Computed values

formula & theory & remark & result \\
\hline
cubic TaC(100) with a hexagonal BN(0001) overlayer & r²SCAN+rVV10 & this method missed its lab check & out-of-plane static permittivity of the film's bulk crystal 3.34; ion-clamped dielectric constant of the film's bulk crystal perpendicular to the film plane 2.77 \\
1L-phosphorene/1L-MoSeS & r²SCAN+rVV10 with HSE06 band edges & this method failed a lab check: barrier for holes & valence band lineup (bottom layer measured from the top layer) -0.879 eV \\
Pnma Co2Si(001) on R-3c GaBO3(10-14) & r²SCAN+rVV10 & this method failed a lab check: work of separation & work of separation W_sep 1.03 J m-2 \\
CuPd(110) on Pb-ended PbTiO3(100) (tetragonal perovskite structure) & r²SCAN+rVV10 with HSE06 band edges & - & n-type Schottky barrier 1.55 eV \\
CuTc gate electrode on a-SiO2 & r²SCAN & a learned potential made the glass & effective work function of the metal on the dielectric 4.231 eV; separated-electrode WF 4.314 eV; work per unit area to separate the interface without relaxation 0.842 J m-2 \\
HfSn on ZnO(0001) & r²SCAN with HSE06 band edges & this method failed its lab check & n-type Schottky barrier -0.66 eV; p-type Schottky barrier 3.16 eV \\
I-42d AgAlS2(110) on I-42d ZnSiAs2(110), fit 2 & r²SCAN+rVV10 & this method missed its lab check & valence band lineup (film measured from the substrate) -1.05 eV; conduction band lineup (film measured from the substrate) 0.14 eV \\
P63/mmc V2AlC(0001) on Fm-3m AgCl(111) & r²SCAN+rVV10 & this method failed a lab check: work of separation & work of separation W_sep 2.57 J m-2 \\
largely disordered Ca3Y gate electrode on a-Al2O3, interfacial oxygen 4.5 nm⁻² & r²SCAN & a learned potential made the glass & separated-electrode WF 2.986 eV \\
K0.5Na0.5TaO3/BaTiO3 heterojunction on AgSbO3(001) & a dielectric-dependent hybrid + SOC & - & valence band lineup (first layer measured from the second layer) -0.480 eV; theoretical E_g(first layer) 4.013 eV; theoretical E_g(second layer) 3.203 eV \\
R-3m Pt3Te4(0001) on Pmn21 Cu2CdSiS4(110) & r²SCAN+rVV10 & - & shortest interfacial contact distance 3.04 Å; interface dipole barrier -0.25 eV \\
largely disordered Ti3Tl gate electrode on a-ZrO2, interfacial oxygen 2 nm⁻² & r²SCAN & a learned potential made the glass; this method failed its lab check & effective work function of the metal on the dielectric 3.543 eV \\